According to PW6B95-D3(BJ)//ωB97X-D3(BJ), the gas-phase ligand exchange ScCl3 + Zn(C2H5)2 → Sc(C2H5)Cl2 + Zn(C2H5)Cl (remark: not checked against measurements) has a reaction enthalpy at 298 K of 32.6 kJ/mol.
At the CCSD(T)//ωB97X-D3(BJ) level, the ligand redistribution Zn(CH₃)₂(g) + BH₃(g) → ZnH(CH₃)(g) + BH₂CH₃(g) (remark: not checked against measurements) shows a reaction enthalpy at 298 K of -17.9 kJ/mol.
At the PBE0-D3(BJ) level, the gas-phase reaction Sn(NiPr2)4 → SnH(NiPr2)3 + iPrN=CMe2 (remark: not checked against measurements) shows a reaction enthalpy at 298 K of 26.9 kJ/mol and a reaction entropy at 298 K and 1 bar of 243 J/(mol K).
At the optB88-vdW//PBE0-D3(BJ) level, the gas-phase reaction Rh(MeCp)(chd) → Rh(cyclo[CH2CHCHCHCHCH]) + MeCpH (MeCpH: 1-methylcyclopentadiene, chd: 1,3-cyclohexadiene) (remark: not checked against measurements; a ground state's spin is unsure) shows a reaction enthalpy at 298 K of 326.7 kJ/mol.
At the optB88-vdW//PBE0-D3(BJ) level, the gas-phase reaction Al(CH3)ClF → AlF + CH3Cl (remark: not checked against measurements) shows a reaction enthalpy at 298 K of 264.5 kJ/mol.
According to r2SCAN-D4//PBE0-D3(BJ), the gas-phase reaction Ag(hfac) + H2O → Ag(OH) + Hhfac (hfac: hexafluoroacetylacetonato) (remark: not checked against measurements) has a reaction enthalpy at 298 K of 117.6 kJ/mol.
At the r2SCAN-D4//PBE0-D3(BJ) level, the gas-phase reaction CH3CHNC(CH3)NC(CH2)CH3 → CH3CHNCNC(CH2)CH3 + CH3 (remark: not checked against measurements) shows a reaction enthalpy at 298 K of 285.5 kJ/mol.
According to ωB97M(2)//PBE0-D3(BJ), the gas-phase reaction SiMe2(OMe)2 + HF → SiMe2F(OMe) + MeOH (remark: not checked against measurements) has a reaction enthalpy at 298 K of -41.2 kJ/mol.
At the PBE0-D3(BJ) level, the gas-phase reaction Hf(N(CH3)2)4 → HfH(N(CH3)2)3 + CH3NCH2 (remark: not checked against measurements) shows a reaction enthalpy at 298 K of 198.2 kJ/mol and a reaction entropy at 298 K and 1 bar of 159 J/(mol K).
According to PBE0-D3(BJ)//ωB97X-D3(BJ), the gas-phase reaction Si(CH3)3(N(CH3)2) + SiH3OH → Si(CH3)3(OSiH3) + HN(CH3)2 (second reactant: a molecular model of a lone silanol, in its smallest model; surface modeled: silica) (remark: not checked against measurements) has a reaction enthalpy at 298 K of -66.2 kJ/mol.
At the ωB97M-V//ωB97X-D3(BJ) level, the ligand redistribution Ni(CH₂CHCH₂)₂(g) + Si₂H₆(g) → NiH(CH₂CHCH₂)(g) + CH₂CHCH₂SiH₂SiH₃(g) (remark: not checked against measurements) shows a reaction enthalpy at 298 K of 132.6 kJ/mol, a Gibbs energy of reaction at 100 °C and 1 bar of 115.0 kJ/mol, a Gibbs energy of reaction at 200 °C and 1 bar of 110.8 kJ/mol, a Gibbs energy of reaction at 300 °C and 1 bar of 106.8 kJ/mol and a Gibbs energy of reaction at 400 °C and 1 bar of 102.8 kJ/mol.
At the RPBE//PBE0-D3(BJ) level, the gas-phase reaction CHCF → CHC + F (remark: not checked against measurements) shows a reaction enthalpy at 298 K of 542.6 kJ/mol.
At the ωB97M-V//ωB97X-D3(BJ) level, the gas-phase reaction Ru(tmm)(CO)2 + Si(CH3)(OSiH3)3 → Ru(Si(OSiH3)3)(CH3)(tmm)(CO)2 (second reactant: a molecular model of a methyl; surface modeled: a low-k organosilicate; tmm: trimethylenemethane) (remark: not checked against measurements; the pair has a much lower bound form, so the molecule may stay on the site instead) shows a reaction enthalpy at 298 K of -13.5 kJ/mol, a Gibbs energy of reaction at 100 °C and 1 bar of 65.0 kJ/mol, a Gibbs energy of reaction at 200 °C and 1 bar of 86.4 kJ/mol, a Gibbs energy of reaction at 300 °C and 1 bar of 107.7 kJ/mol and a Gibbs energy of reaction at 400 °C and 1 bar of 128.8 kJ/mol.
According to r2SCAN-D4//ωB97X-D3(BJ), Rh(acac) + SiH₂Cl₂ → Rh(SiH₂Cl)(acac)Cl (oxidative addition, gas phase) (acac: acetylacetonate) (remark: the same calculation in ωB97M-V missed its lab check on transition metals' reaction enthalpies; a ground state's spin is unsure) has a reaction enthalpy at 298 K of -202.4 kJ/mol.
At the ωB97M(2)//PBE0-D3(BJ) level, the gas-phase reaction Ru(EtCp)Et(CO)2 + NH3 → Ru(EtCp)(NH2)(CO)2 + C2H6 (remark: not checked against measurements) shows a reaction enthalpy at 298 K of 16.8 kJ/mol.
According to PBE0-D3(BJ)//ωB97X-D3(BJ), the ligand redistribution MoF₆(g) + SiCl₄(g) → MoClF₅(g) + SiCl₃F(g) (remark: not checked against measurements) has a reaction enthalpy at 298 K of -21.5 kJ/mol.
At the CCSD(T)//ωB97X-D3(BJ) level, the gas-phase ligand exchange Ti(N(CH3)2)2Cl2 + AlH3 → TiH(N(CH3)2)Cl2 + AlH2(N(CH3)2) (remark: not checked against measurements) shows a reaction enthalpy at 298 K of 35.8 kJ/mol.
According to PBE0-D3(BJ)//ωB97X-D3(BJ), the gas-phase insertion RhCl(CO)2 + SiF2 → Rh(SiClF2)(CO)2 (remark: the same calculation in ωB97M-V missed its lab check on transition metals' reaction enthalpies) has a reaction enthalpy at 298 K of -233.0 kJ/mol.
According to r2SCAN-D4//PBE0-D3(BJ), the gas-phase reaction NbBr4 → NbBr3 + Br (remark: not checked against measurements) has a reaction enthalpy at 298 K of 352.1 kJ/mol.
At the PW6B95-D3(BJ)//ωB97X-D3(BJ) level, the gas-phase protolysis Cu(dmap)2 + HCl → Cu(dmap)Cl + Hdmap (Hdmap: 1-dimethylamino-2-propanol, dmap: 1-dimethylamino-2-propoxide) (remark: the same calculation in ωB97M-V missed its lab check on transition metals' reaction enthalpies) shows a reaction enthalpy at 298 K of -13.7 kJ/mol.
According to PW6B95-D3(BJ)//ωB97X-D3(BJ), the gas-phase reaction RuO4 + B(OH)(OSiH3)2 → RuO3(OB(OSiH3)2)(OH) (second reactant: a molecular model of boron's hydroxyl; surface modeled: silica) (remark: not checked against measurements; a species has a lower, rearranged form) has a reaction enthalpy at 298 K of 110.7 kJ/mol.
At the r2SCAN-D4//PBE0-D3(BJ) level, the gas-phase reaction Zr(NMe2)4 → ZrH(NMe2)3 + MeN=CH2 (remark: not checked against measurements) shows a reaction enthalpy at 298 K of 191.7 kJ/mol.
At the ωB97M-V//ωB97X-D3(BJ) level, the homogeneous gas-phase protolytic reaction between TaI₅ and HCOOH producing Ta(HCOO)I₄ and HI (remark: this method missed its lab check on transition metals' reaction enthalpies) shows a reaction enthalpy at 298 K of -33.3 kJ/mol, a Gibbs energy of reaction at 100 °C and 1 bar of -25.5 kJ/mol, a Gibbs energy of reaction at 200 °C and 1 bar of -23.8 kJ/mol, a Gibbs energy of reaction at 300 °C and 1 bar of -22.3 kJ/mol and a Gibbs energy of reaction at 400 °C and 1 bar of -20.9 kJ/mol.
According to PW6B95-D3(BJ)//ωB97X-D3(BJ), the vapor-phase exchange reaction of Si(CH₃)₃(N(CH₃)₂) with AlCl₃ producing SiCl(CH₃)₂(N(CH₃)₂) and Al(CH₃)Cl₂ (remark: not checked against measurements) has a reaction enthalpy at 298 K of 14.4 kJ/mol.